Calculated properties

rev-vdW-DF2 run on parallel bilayer of GaSe-type InS in AbbA BccB stacking, site letters run upward through the stack, cations lowercase and anions uppercase (remark: not checked against measurements) finished: VB edge position relative to E_vac on the upper side = -6.300 eV, CB edge position vs. top vacuum level = -5.015 eV
r2SCAN on HSE06 geometries run on beta-Si3N4 [P63/m], P on Si's site next to Ti on Si's site, charge -2, spin 1/2, about C1 symmetry, nucleus: P with 3 N at 1.66 to 1.77 Å, part of the defect, 3.25 Å from the atom with the most spin (remark: the isotropic part lacks core polarization) finished: ³¹P isotropic hyperfine interaction a_iso = 70.8 MHz, dipolar ³¹P hyperfine coupling T (A∥ = A_iso + 2T) = 8.81 MHz
r2SCAN+rVV10 run on H₂O₂ bound to hydroxylated monoclinic HfO₂(001), areal density of bridging OH 7.6/nm², molecularly adsorbed at 0.95 per nm² finished: shortest O(adsorbate)-Hf(surface) bond length = 2.38 Å, d_min(H···O) of O-H···O hydrogen bonds, adsorbate H to acceptor = 1.54 Å, largest Δr(O–H) upon adsorption = 0.063 Å, largest Δr(O–O) upon adsorption = 0.014 Å
HSE06 run on diamond-cubic Ge, substitutional Au impurity (AuGe), at the measured lattice, charge -2, spin 1/2, about Cs symmetry, nucleus: Ge with 4 Ge at 2.45 to 2.46 Å, 6.03 Å from the atom with the most spin, mean of 2 alike (remark: sensitive to the k-mesh) finished: net unpaired spin inside the atomic Voronoi polyhedron = 0.037 electrons, l = 0 projected spin population in the atom's PAW sphere = 0.005 electrons, atomic p spin population ρp (PAW sphere) = 0.017 electrons, integrated d spin density inside the atomic PAW sphere = 0.002 electrons